compound  space group  case  theory  remark  result
Cs<sub>4</sub>NpPa<sub>3</sub>S<sub>12</sub>  Im-3m  -  r²SCAN+rVV10  -  volume per atom 29.0 Å³/atom
Bi<sub>2</sub>GaIn<sub>6</sub>  Amm2  -  r²SCAN+rVV10  -  density of states at the Fermi level with spin-orbit coupling 0.44 per eV per atom
Zr3GaCN  P-3m1  -  r2SCAN  -  average interband contribution to Im(ε) in the 800–2500 nm range 35
AsAuO<sub>6</sub>Te  P-31c  -  r2SCAN  -  electronic density of states at the Fermi level N(E<sub>F</sub>) 0.076 per eV per atom
Fe<sub>3</sub>MnW<sub>2</sub>  P6<sub>3</sub>/mmc  -  r2SCAN  -  magnetic polarization J 0.33 T; DOS spin polarization at E<sub>F</sub> -21 %
AlCuSr  P4/nmm  -  r2SCAN  -  calculated band-gap energy 0.00 eV
Bi<sub>3</sub>NSr<sub>5</sub>  I4/mcm  -  r²SCAN+rVV10  -  formation enthalpy -1.04 eV per atom
Au<sub>2</sub>BaZn  R-3m  -  r2SCAN  -  interband ε<sub>2</sub> at 3 eV 4.1; interband ε<sub>2</sub> at 5 eV 4.6
monoclinic AlGaO<sub>3</sub>  -  -  r2SCAN  -  elastic constant C<sub>11</sub> 270 GPa; elastic constant C<sub>12</sub> 115 GPa; elastic constant C<sub>13</sub> 158 GPa; elastic constant C<sub>22</sub> 384 GPa; elastic constant C<sub>23</sub> 75.2 GPa; elastic constant C<sub>33</sub> 402 GPa
LaY3Se6  P21/m  -  HSE06  -  calculated band-gap energy 1.42 eV
Ag<sub>2</sub>InSr<sub>6</sub>  Immm  -  r2SCAN  -  volume per atom 38.5 Å³/atom
NiCu3  I4/mmm  -  r2SCAN  -  volume per atom 11.1 Å³/atom
β-uranyl dihydroxide  -  -  r²SCAN shifted to the HSE06 gap + SOC  -  lowest photon energy with direct absorption coefficient α<sub>dir</sub> ≥ 1 μm⁻¹ 4.37 eV; calculated energy difference ΔE (absorption onset minus band gap) 0.13 eV; lowest photon energy with direct absorption coefficient α<sub>dir</sub> ≥ 10 μm⁻¹ 5.25 eV; direct-transition absorption coefficient α(589 nm) 0.00 per μm; ideal solar cell efficiency for a 0.5 μm thick absorber with direct absorption only 0.0 %
LaSe<sub>3</sub>Ta  C2/m  -  HSE06  -  calculated electronic band gap E<sub>g</sub> with SOC included 0.00 eV
K2CeCl8  C2/m  -  HSE06  -  calculated E<sub>g</sub>^dir 3.00 eV; calculated electronic band gap E<sub>g</sub> with SOC included 2.92 eV
CoPd2Se4  Imma  -  r2SCAN  -  mean Bader charge on cobalt atoms 0.57 e; mean Bader charge on palladium atoms 0.20 e; mean Bader charge on selenium atoms -0.24 e
K2LaCeS4  P2/m  -  HSE06  -  calculated E<sub>g</sub>^dir 3.01 eV
Na<sub>2</sub>NiO<sub>4</sub>Pb  P2/m  -  r²SCAN+U shifted to the HSE06 gap  -  static refractive index n(0) 2.01; electronic dielectric constant 4.05; real refractive index (589 nm) 2.09; double refraction at long wavelengths 0.189; Δn(589 nm) 0.218; lowest photon energy with direct absorption coefficient α<sub>dir</sub> ≥ 1 μm⁻¹ 3.21 eV
NpRb<sub>4</sub>S<sub>8</sub>Y<sub>3</sub>  R-3m  237Np nuclear gamma resonance (NGR) spectrum  r²SCAN+rVV10  -  Np IS vs. NpAl<sub>2</sub> 21 mm/s
SrCuBi  P63/mmc  -  HSE06  -  calculated band-gap energy 0.25 eV
Ba3YSe4  Cmmm  -  r²SCAN+rVV10  -  mean Bader charge on barium atoms 1.34 e; mean Bader charge on yttrium atoms 1.90 e; mean Bader charge on selenium atoms -1.48 e
Cu<sub>2</sub>P  Fm-3m  -  r2SCAN  -  elastic constant C<sub>11</sub> 183 GPa; elastic constant C<sub>12</sub> 107 GPa; elastic constant C<sub>44</sub> 60.6 GPa
GdNa<sub>2</sub>O<sub>6</sub>Os  C2/m  -  HSE06  -  calculated E<sub>g</sub>^dir 0.91 eV
GePtSb  P2<sub>1</sub>/c  -  r2SCAN  -  5d-projected electron count per Pt site in the occupied bands 8.9; platinum 5d band centre (filled states only, Fermi level at zero) -4.37 eV; 4s-projected electron count per Ge site in the occupied bands 1.6; germanium 4s band centre (filled states only, Fermi level at zero) -8.71 eV; 4p-projected electron count per Ge site in the occupied bands 2.7; germanium 4p band centre (filled states only, Fermi level at zero) -3.70 eV
Al<sub>2</sub>Ca<sub>4</sub>O<sub>11</sub>Si<sub>2</sub>  C2  -  r2SCAN  -  average atomic basin volume of calcium from Bader analysis 11.3 Å^3; average atomic basin volume of aluminum from Bader analysis 3.1 Å^3; average atomic basin volume of silicon from Bader analysis 2.7 Å^3; average atomic basin volume of oxygen from Bader analysis 13.5 Å^3
CuPd<sub>3</sub>Sb<sub>4</sub>Sr<sub>2</sub>  P-4m2  -  r2SCAN  -  average atomic basin volume of strontium from Bader analysis 19.6 Å^3; average atomic basin volume of palladium from Bader analysis 22.7 Å^3; average atomic basin volume of copper from Bader analysis 16.8 Å^3; average atomic basin volume of antimony from Bader analysis 27.1 Å^3
double perovskite CoMnO<sub>6</sub>Sm<sub>2</sub>  -  -  HSE06  4f levels left out  calculated E<sub>g</sub>^dir 3.02 eV
CuGeTe<sub>3</sub>Y  Pnma  -  r²SCAN+rVV10  -  mean Bader charge on yttrium atoms 1.82 e; mean Bader charge on copper atoms 0.09 e; mean Bader charge on germanium atoms 0.41 e; mean Bader charge on tellurium atoms -0.77 e
BaCa<sub>6</sub>O<sub>17</sub>V<sub>4</sub>  R-3m  -  r2SCAN  -  density of states effective mass for electrons 31 m_e; CB effective density of states at 300 K 4.2e+21 per cm³; energy difference between the first and second conduction bands 0.00 eV; density-of-states mass m<sub>d</sub>* for holes 24 m_e; effective valence band density of states (300 K) 2.9e+21 per cm³; energy separation between the two highest valence bands 0.00 eV
LaIrSn2  Cmcm  -  r2SCAN  -  σ<sub>abs</sub>/V for a small spherical nanoparticle in water at λ = 400–700 nm 15 μm²/μm³; σ<sub>abs</sub>/V for a small spherical nanoparticle in water at λ = 700–1350 nm 5.4 μm²/μm³
Sr4PbO6  R-3c  -  r2SCAN  -  density of states effective mass for electrons 0.42 m_e; CB effective density of states at 300 K 6.7e+18 per cm³; energy difference between the first and second conduction bands 0.93 eV; effective mass of a hole (m*<sub>h</sub>) 5.3 m_e; density-of-states mass m<sub>d</sub>* for holes 18 m_e; effective valence band density of states (300 K) 1.9e+21 per cm³
Eu<sub>2</sub>Pt<sub>7</sub>  P6<sub>3</sub>/mmc  -  r2SCAN  -  formation enthalpy -0.81 eV per atom